Simulation summary

* hexagonal Ca2Mg6Ge3 (space group P-62m, No. 189): r2SCAN reflectance (λ = 450 nm) 52 %, reflectance (λ = 550 nm) 51 %, reflectance (λ = 633 nm) 47 %, reflectance (λ = 650 nm) 46 %